MoW2NbSe8 (space group P3m1), at 4 GPa / rev-vdW-DF2 / V/N: 19 Å3/atom
InAlN2 (space group P4/mmm) / DFT-PBEsol / V/N: 11 Å3/atom
MoWGeSi3 (space group P4mm) / MACE-MPA-0 (machine-learned potential) / V/N: 14 Å3/atom
Rb4STe (space group R-3m) / PET-MAD-S 1.6 (machine-learned potential) / V/N: 45 Å3/atom